{"formula": "(010) orthorhombic CrRh5 surface", "sg": "#65", "case": "22.4 Å slab", "xc": "r2SCAN+rVV10", "remark": "doubtful: it includes the strain energy of another functional's geometry", "surface energy [J m-2]": 2.8}
{"formula": "(010) orthorhombic Ca3In2Mg2 surface", "sg": "#71", "case": "10.0 Å slab", "xc": "mBEEF", "remark": "doubtful: it includes the strain energy of another functional's geometry", "surface energy [J m-2]": 0.8}
{"formula": "(10-10) hexagonal InPd2Sr surface", "sg": "#194", "case": "4.0 Å slab", "xc": "HSE06", "remark": "doubtful: it includes the strain energy of another functional's geometry", "surface energy [J m-2]": 1.1}
{"formula": "(110) tetragonal GaGe2Sb surface", "sg": "#122", "case": "6.3 Å slab", "xc": "PBEsol", "surface energy [J m-2]": 0.7}
{"formula": "(11-20) rhombohedral AlSr surface", "sg": "#166", "case": "6.7 Å slab", "xc": "r2SCAN+rVV10", "surface energy [J m-2]": 0.8}
{"formula": "(100) tetragonal Ag4BaSb2 surface", "sg": "#136", "case": "12.7 Å slab", "xc": "HSE06", "remark": "doubtful: it includes the strain energy of another functional's geometry", "surface energy [J m-2]": 0.5}
{"formula": "RhNi", "sg": "I41/amd", "case": "(100) surface, 5.4 Å film", "xc": "PET-OMat-S (machine-learned potential)", "surface energy [J m-2]": 2.3}
{"formula": "(100) tetragonal AlCu2Ni surface", "sg": "#139", "case": "3.5 Å slab", "xc": "HSE06", "remark": "doubtful: it includes the strain energy of another functional's geometry", "surface energy [J m-2]": 1.8}
{"formula": "NaNiO2", "sg": "P21/c", "case": "(110) surface, 11.7 Å film", "xc": "r2SCAN", "surface energy [J m-2]": 1.3}
{"formula": "(001) orthorhombic Al6CuRh5 surface", "sg": "#71", "case": "6.4 Å slab", "xc": "HSE06", "remark": "doubtful: it includes the strain energy of another functional's geometry", "surface energy [J m-2]": 1.8}
{"formula": "(10-10) hexagonal Al3FeTi2 surface", "sg": "#194", "case": "4.4 Å slab", "xc": "EAM (force field)", "surface energy [J m-2]": 1.1}
{"formula": "(110) tetragonal ordered PbS0.6Se0.4 surface", "sg": "#139", "case": "12.0 Å slab", "xc": "vdW-DF2", "remark": "doubtful: it includes the strain energy of another functional's geometry", "surface energy [J m-2]": 0.3}